PET-OMat-S (machine-learned potential) run on Ir1 Pt1 Si2 [Pmc2_1] finished: lowest optical phonon at the zone centre (negative if imaginary) = 51.05 cm⁻¹
hybrid DFT (HSE06) run on InTaS2Se2 [Pm], sheet, 1 layer finished: theoretical smallest direct gap = 0.853 eV